Simulation summary

compound & space group & system & theory & remark & result \\
\hline
CGeV$_2$(11$\bar{2}$0) surface & R3m, no. 160 & 7.4 Å film & HSE & doubtful: it includes the strain energy of another functional's geometry & γ$_{surf}$ 2.27 J/m² \\
PRuSe & P2$_1$/c, no. 14 & - & PET-OMAD-S (machine-learned potential) & - & formation energy per atom -0.54 eV/atom \\
As$_2$Ga$_3$P & Pm, no. 6 & neutral interstitial phosphorus, 24-atom cell, from the pure elements & PET-MAD-S 1.6 (machine-learned potential) & - & defect formation energy 3.20 eV \\
O$_6$RuScSr$_2$ & R$\bar{3}$, no. 148 & fluorine substitutional on oxygen, 1 in 18 & SOGGA & not the ground state; doubtful: it includes the strain energy of another functional's geometry & substitutional energy -1.07 eV \\
OTi$_{12}$Zr$_6$ & R$\bar{3}$m, no. 166 & neutral interstitial hydrogen atom, 38-atom cell & MGGAC & - & near-Fermi-level density of states (DOS, window half-width ≈ 0.4 eV) 0.914 states/eV per atom \\
AlAs$_2$Ga$_4$P$_3$(11$\bar{2}$0) surface & R3m, no. 160 & 7.8 Å film & HISS+SOC & - & calculated band gap E$_g$ 2.07 eV \\
CaCoGe$_2$Ni & I$\bar{4}$m2, no. 119 & - & optB88-vdW & - & net magnetic moment μ 0.14 Bohr magnetons per atom \\
Ca3Mg4La & P4/mmm & neutral Ca interstitial, 32-atom cell, from the pure elements & r2SCAN-L & doubtful: it includes the strain energy of another functional's geometry & defect formation energy 2.06 eV \\
BiK$_2$Mg$_4$Rb$_2$Sb$_3$ & I4mm, no. 107 & - & PBEsol0 & doubtful: it includes the strain energy of another functional's geometry & enthalpy of mixing ΔH$_{mix}$ from the P4mm end members RbKMg$_2$Bi$_2$ and RbKMg$_2$Sb$_2$ 0.517 meV/atom \\
Ba$_2$Hg & I4/mmm, no. 139 & gallium substitutional on mercury, 1 in 9 & N12 & - & near-Fermi-level density of states (DOS, window half-width ≈ 0.4 eV) 0.973 states/eV per atom \\
Ag$_3$Ga$_2$Sr(110) surface & C2/m, no. 12 & 12.4 Å film & HSE & - & calculated band gap E$_g$ 0.00 eV \\
Cs2MgBr4 & I4/mmm & (100) surface, 5.4 Å film & GGA-PBEsol & - & electron affinity (EA) 1.83 eV \\
Fe$_2$O$_7$P$_2$ & C2/m, no. 12 & antimony substitutional on phosphorus, 1 in 6 & r²SCAN & - & doped-site bond distance d$_{avg}$, averaged over the 4 nearest neighbours 1.885 angstrom \\
Mo$_2$Se$_6$W & - & neutral missing molybdenum atom (site 1 of 2) in a sheet, 27-atom cell & LAK & - & calculated width of the largest electronic gap close to E$_F$ 0.732 eV; calculated E$_{LUMO}$ − E$_{HOMO}$ 0.000 eV \\
Ag$_{12}$GaSn$_3$ & P4/mmm, no. 123 & neutral missing silver atom (site 5 of 5), 32-atom cell, from the pure elements & r2SCAN+SOC & doubtful: it includes the strain energy of another functional's geometry & defect formation energy 0.50 eV \\
AgBiCa & Cmc2$_1$, no. 36 & magnesium substitutional on silver, 1 in 8 & HSE & - & calculated E$_{LUMO}$ − E$_{HOMO}$ 0.000 eV \\
CoFe$_{10}$Pd & C2/m, no. 12 & - & MACE-MPA-0 (machine-learned potential) & - & formation energy per atom 0.02 eV/atom \\
Cu$_3$RuY$_4$(110) surface & P4/mmm, no. 123 & 12.0 Å film & HSE & - & near-Fermi-level density of states (DOS, window half-width ≈ 0.2 eV) 0.710 states/eV per atom \\
Mo$_2$NbSe$_8$Ta & Cm, no. 8 & - & r2SCAN+D3(BJ) & - & ρ$_{calc}$ 7.151 g/cm^3; mean nearest-neighbour distance 2.548 angstrom; unit-cell edge length a 26.31 angstrom; cell parameter along the b axis 3.386 angstrom; cell parameter along the c axis 5.866 angstrom; ∠(a, c) of the conventional cell 102.7 deg \\
Ir$_3$Mo & P6$_3$/mmc, no. 194 & zinc substitutional on iridium, 1 in 18 & GGA-PBEsol & - & near-Fermi-level density of states (DOS, window half-width ≈ 0.4 eV) 0.646 states/eV per atom \\
hexagonal graphite (C) & - & cobalt at a substitutional site (site 1 of 2), 6.25% Co & rev-vdW-DF2 & doubtful & cell parameter along the c axis 6.690 angstrom \\
SrIrIn2 & Cmcm & (001) surface, 8.0 Å film & r²SCAN & - & work function 3.79 eV \\
Pd$_3$Sn$_4$ & P$\bar{1}$, no. 2 & - & GGA-PBEsol & - & average volume per atom 20.2 Å³/atom \\
Hf2TaGe2 & P4/mbm & neutral Ta vacancy, 30-atom cell & r²SCAN & - & near-Fermi-level density of states (DOS, window half-width ≈ 0.4 eV) 0.433 states/eV per atom \\
MgAl2GeN4 & Pm & neutral Mg-on-Ge antisite, 32-atom cell, from the pure elements & PBEsol+D3 & doubtful: it includes the strain energy of another functional's geometry & defect formation energy 2.13 eV \\
Ni3AgAl4 & R3m & - & GGA-PBEsol & - & unit-cell edge length a 2.721 angstrom; cell parameter along the c axis 51.77 angstrom; ρ$_{calc}$ 5.880 g/cm^3; mean nearest-neighbour distance 2.563 angstrom; minimum nearest-neighbour distance 2.399 angstrom \\
AlGa$_2$Ni$_4$Y(10$\bar{1}$0) surface & R$\bar{3}$m, no. 166 & 5.8 Å film & HSE & doubtful: it includes the strain energy of another functional's geometry & γ$_{surf}$ 1.73 J/m² \\
Ba$_2$I$_2$MgS$_2$(100) surface & I4/mmm, no. 139 & 12.4 Å film & HISS & - & calculated band gap E$_g$ 3.29 eV \\
MoWFe4Pt6 & I4/mmm & - & r²SCAN & - & near-Fermi-level density of states (DOS, window half-width ≈ 0.4 eV) 0.601 states/eV per atom; spin polarization near E$_F$ -28.31 %; largest atomic spin magnetic moment 3.258 μB; enthalpy of mixing ΔH$_{mix}$ from the P4/mmm end members MoFe$_2$Pt$_3$ and WFe$_2$Pt$_3$ -1.655 meV/atom \\
As$_2$MoTa & P$\bar{3}$m1, no. 164 & niobium substitutional on molybdenum, 1 in 9 & r²SCAN & - & unit-cell edge length a 3.365 angstrom; cell parameter along the c axis 6.850 angstrom; doped-site bond distance d$_{avg}$, averaged over the 6 nearest neighbours 2.590 angstrom; volumetric strain based on volume per atom 0.452 % \\
MnRuScSi$_2$(100) surface & I$\bar{4}$m2, no. 119 & 7.7 Å film & r2SCAN+rVV10 & doubtful: it includes the strain energy of another functional's geometry & γ$_{surf}$ 2.38 J/m² \\
CoFePt(11$\bar{2}$0) surface & P$\bar{6}$m2, no. 187 & 6.1 Å film & AM05 & - & net magnetic moment μ 1.72 Bohr magnetons per atom \\